Computed values

At the r2SCAN, with a whole hole level, Co5AlSi2 (Immm, no. 71) (element: Si, hole: whole) (remark: may be 1 to 2 eV off in a magnet with no gap) shows a Si K-edge E_0 (first inflection, FCH) of 1840.8 eV, an energy of the first absorption maximum at the silicon K edge in the full-core-hole (FCH) approximation of 1844.8 eV and a position of the most intense feature in the silicon K-edge spectrum calculated with a full 1s hole of 1844.8 eV.